Calculated properties

CHGNet 0.3.0 (machine-learned potential) run on SrAl2Si2 [P-3m1], +2% uniaxial strain along [0001] finished: volume = 23 Å³/atom
r2SCAN run on Cs3LuV2O8 [P-3m1] finished: largest spin moment on one atom = 0.000 μB